Calculated properties

When the aqueous conversion of [Zr(C6H5O3)(OH)3(H2O)] (distorted octahedral, singlet, ligand bound by 1 carbonyl O and 1 phenolic O) to [Zr(C6H5O3)(OH)3(H2O)2] (pentagonal bipyramidal, singlet, ligand bound by 1 carbonyl O and 1 phenolic O) (balanced by liquid water; ligand, in any protonation state: maltolate) is calculated with ωB97M-V/SMD//B3LYP-D4 with no outer waters (remark: not checked against measurements), the standard-state Gibbs free energy change (25 °C) is 25.6 kJ mol⁻¹. We ran DFT (r2SCAN) on an O atom (bonded to 1 In and 2 Ga; 3.05 Å from the defect) at an O vacancy holding one H (charge -1; as H on metal; the missing O was bonded to 1 In and 2 Ga; nearest metals Ga at 1.3 Å, Ga at 2.0 Å, In at 2.2 Å, Ga at 3.5 Å and Ga at 3.6 Å) in amorphous In-Ga oxide (In:Ga = 1:5) (remark: such values missed their lab check; a learned potential made the glass; metals trap two of the electrons, and in HSE06 such forms are almost never as stable as charge +1; the sign means little, as η is near 1) and found that its ¹⁷O quadrupolar coupling constant C_Q is 5.32 MHz and its EFG asymmetry parameter η is 0.95. We ran PBEsol + Landauer transport on N at the Σ7(321)[-111] symmetric tilt GB in fcc Ir (interstitial site, solute coverage 1.21 atoms/nm²) (remark: the same calculation in r2SCAN missed its lab check on pure metals' clean boundaries; may not be converged) and found that its change in specific resistance relative to the clean grain boundary is -0.026 fΩ m², its areal resistance is 0.698 fΩ m², its mean electron reflectance is 58.5 % and its Landauer G/A is 0.8384 ×10¹⁵ S/m². We ran rev-vdW-DF2 on a H-MoTe2 monolayer on polar monolayer Ga2S3 with the α-In2Se3 structure (1×1 on 1×1 cells, the polar layer strained to fit, the polar layer's dipole away from H-MoTe2, which lies on its sixfold side) (remark: not checked against measurements; sensitive to the choice of valence shells) and found that its Eb is 21.37 meV/Å^2 and its van der Waals gap (distance between facing atomic planes) is 3.200 Å. When a mercury substitutional on magnesium in rock salt magnesium oxide (total magnetic moment 2 μB for q = +2 and 1 μB for q = +1) is calculated with hybrid DFT (HSE06) (remark: such energies were too low in their lab check), the vertical emission energy for recombination of a conduction band electron with the defect in charge state +2 is 4.98 eV and the vertical photoionization energy for hole emission from charge state +2 is 1.56 eV. We ran DFT (r2SCAN) on Si diffusion along the Σ17 (530)[001] symmetric tilt grain boundary in bcc Mo (remark: this method missed its lab check) and found that its E(substitutional Si) − E(most stable Si state there) is 0.00 eV, its relative stability of the Si_Mo–V_Mo pair (energy above the most stable Si state there) is 1.01 eV and its ΔE_int for Si (interstitial or interstitialcy, relative to the most stable Si state there) is 0.21 eV. We ran rev-vdW-DF2 on the reaction CCCC(CF3)O* → CCCC(CF2)O* + F* on Al/Cu-terminated θ-CuAl2(101) (remark: the surface itself rearranges) and found that its carbon-fluorine distance in the activated complex (bond being broken) is 1.61 Å, its rigid-slab imaginary frequency at the first-order saddle point, given as a positive number is 399 1/cm, its net Bader charge of the adsorbate at the transition state is -2.50 e and its ΔE_ZPE‡ for the forward reaction is -0.06 eV. When a Ga vacancy near the interface of pseudomorphic Al0.25Ga0.75N on GaN(0001) (6.1 Å into the Al0.25Ga0.75N from interface 2, the N face, (000-1), of GaN against Al0.25Ga0.75N, at a site bonded to 4 N) is calculated with DFT (r2SCAN) (remark: one site in one model; the defect moves or rebonds away from this site; includes a wider rearrangement of the stack; not converged with the cell's size; a broken-symmetry spin state; the same calculation in HSE06 missed its lab check), the effective electron correlation energy, U_eff, of the defect in charge state +2 is -0.77 eV.